At the SCAN level, LaTiZnGe2 in I-4m2, no. 119 shows a net magnetic moment μ of 0.13 Bohr magnetons per atom.
At the MACE-MPA-0 (machine-learned potential) level, RhCu3Ag in Cm, no. 8 shows an isotropic shear modulus μ (Hill approximation) of 40.53 GPa, an E_VRH of 110.3 GPa, a highest phonon frequency at q = 0 for the cell used in the calculation of 195.2 cm-1, a mixing energy relative to RhCu4 and RhAg4 in the I4/m structure of 55.51 meV/atom, an isotropic Poisson ratio (VRH) of 0.361 and a longitudinal wave speed c_L in a polycrystal of 4.382 km/s.